Computed values

According to r2SCAN, PtCuZnGa (F-43m) has an absorptive part of the interband relative permittivity at 3 eV of 11 and an absorptive part of the interband relative permittivity at 5 eV of 6.9. At the r2SCAN level, cobalt iridium silicide (Co2IrSi) (F-43m, no. 216) shows an absorptive part of the interband relative permittivity at 0.5 eV of 22, an absorptive part of the interband relative permittivity at 0.75 eV of 13, an absorptive part of the interband relative permittivity at 1 eV of 9.9, an absorptive part of the interband relative permittivity at 1.25 eV of 14, an absorptive part of the interband relative permittivity at 1.5 eV of 12 and an absorptive part of the interband relative permittivity at 2 eV of 17. At the r2SCAN level, HfAu3Al intermetallic (Pm-3m, no. 221) shows an absorptive part of the interband relative permittivity at 0.5 eV of 92, an absorptive part of the interband relative permittivity at 0.75 eV of 50, an absorptive part of the interband relative permittivity at 1 eV of 47, an absorptive part of the interband relative permittivity at 1.25 eV of 34, an absorptive part of the interband relative permittivity at 1.5 eV of 18 and an absorptive part of the interband relative permittivity at 2 eV of 9.9. According to r2SCAN, FeNi5Pt2 intermetallic (I4/mmm, no. 139) has an absorptive part of the interband relative permittivity at 0.5 eV of 98, an absorptive part of the interband relative permittivity at 0.75 eV of 71, an absorptive part of the interband relative permittivity at 1 eV of 50, an absorptive part of the interband relative permittivity at 1.25 eV of 41, an absorptive part of the interband relative permittivity at 1.5 eV of 35 and an absorptive part of the interband relative permittivity at 2 eV of 26. According to r2SCAN, HoIr (Pm-3m) has an absorptive part of the interband relative permittivity at 0.5 eV of 133, an absorptive part of the interband relative permittivity at 0.75 eV of 83, an absorptive part of the interband relative permittivity at 1 eV of 49, an absorptive part of the interband relative permittivity at 1.25 eV of 32, an absorptive part of the interband relative permittivity at 1.5 eV of 21 and an absorptive part of the interband relative permittivity at 2 eV of 11. According to r2SCAN, dysprosium iridium germanide (Dy2Ir3Ge5) (Ibam, no. 72) has an absorptive part of the interband relative permittivity at 3 eV of 14 and an absorptive part of the interband relative permittivity at 5 eV of 12. At the r2SCAN level, Mg6AgAl2 intermetallic (P-62m, no. 189) shows an absorptive part of the interband relative permittivity at 3 eV of 6.0 and an absorptive part of the interband relative permittivity at 5 eV of 1.2. According to r2SCAN, Y2Pt2Ga intermetallic (C2/c, no. 15) has an absorptive part of the interband relative permittivity at 0.5 eV of 72, an absorptive part of the interband relative permittivity at 0.75 eV of 50, an absorptive part of the interband relative permittivity at 1 eV of 36, an absorptive part of the interband relative permittivity at 1.25 eV of 28, an absorptive part of the interband relative permittivity at 1.5 eV of 23 and an absorptive part of the interband relative permittivity at 2 eV of 15. According to r2SCAN, CeIrSi2 (Cmcm) has an absorptive part of the interband relative permittivity at 0.5 eV of 82, an absorptive part of the interband relative permittivity at 0.75 eV of 50, an absorptive part of the interband relative permittivity at 1 eV of 41, an absorptive part of the interband relative permittivity at 1.25 eV of 30, an absorptive part of the interband relative permittivity at 1.5 eV of 25 and an absorptive part of the interband relative permittivity at 2 eV of 17. At the r2SCAN level, CrMnAl4 intermetallic (P4/mmm, no. 123) shows an absorptive part of the interband relative permittivity at 0.5 eV of 17, an absorptive part of the interband relative permittivity at 0.75 eV of 17, an absorptive part of the interband relative permittivity at 1 eV of 20, an absorptive part of the interband relative permittivity at 1.25 eV of 22, an absorptive part of the interband relative permittivity at 1.5 eV of 20 and an absorptive part of the interband relative permittivity at 2 eV of 18. According to r2SCAN, strontium iridium silver carbide (Sr2IrAgC) (P4/mmm, no. 123) has an absorptive part of the interband relative permittivity at 0.5 eV of 8.3, an absorptive part of the interband relative permittivity at 0.75 eV of 4.2, an absorptive part of the interband relative permittivity at 1 eV of 6.8, an absorptive part of the interband relative permittivity at 1.25 eV of 15, an absorptive part of the interband relative permittivity at 1.5 eV of 19 and an absorptive part of the interband relative permittivity at 2 eV of 12. According to r2SCAN, LaPt2Ga (Pnma) has an absorptive part of the interband relative permittivity at 3 eV of 14 and an absorptive part of the interband relative permittivity at 5 eV of 7.1.